Calculated properties

gaseous SO2Cl2⁺, doublet, cation of: sulfuryl chloride by ωB97X-D3(BJ) => S–O distance (center to ligand) 1.458 angstrom, S–Cl distance (center to ligand) 1.916 angstrom, θ(Cl–S–Cl) 106 °, ∠Cl–S–O 112 °, θ(O–S–O) 103 °
gaseous SO2⁺, doublet, cation of: sulfur dioxide by ωB97X-D3(BJ) => S–O distance (center to ligand) 1.416 angstrom, θ(O–S–O) 132 °
gaseous SOBr, name: bromooxosulfur by ωB97X-D3(BJ) => R_S–O 1.464 angstrom, R_S–Br 2.205 angstrom, ∠Br–S–O 109 °
gaseous SOF4, name: thionyl tetrafluoride by ωB97X-D3(BJ) => R_S–O 1.411 angstrom, shortest S–F bond length (central atom to ligand) 1.550 angstrom, center-to-ligand d_max(S–F) 1.604 angstrom, smallest ∠(F–S–F) 86 °, maximum bond angle θ(F-S-F) 164 °, smallest angle between S–F and S–O bonds at the same S atom 98 °